{"formula": "acac adsorbed on Al-terminated θ-CuAl2(001) precovered with 10.9 Al per nm²", "case": "1.83 nm² cell, acac: acetylacetonate", "xc": "rev-vdW-DF2", "remark": "the surface itself rearranges; the layer rearranges into a higher form than its reference, and a lower one may exist", "shortest bond from adsorbate C to surface Al [Å]": 2.05, "shortest bond from adsorbate O to surface Al [Å]": 1.86, "longest C-C bond length within the adsorbate [Å]": 1.51, "longest C-O bond length within the adsorbate [Å]": 1.54}
{"formula": "CH adsorbed on Al-terminated γ-TiAl(110) precovered with 15.3 Al per nm²", "case": "1.37 nm² cell", "xc": "rev-vdW-DF2", "shortest bond from adsorbate C to surface Al [Å]": 1.96, "C-H bond length within the adsorbate [Å]": 1.10}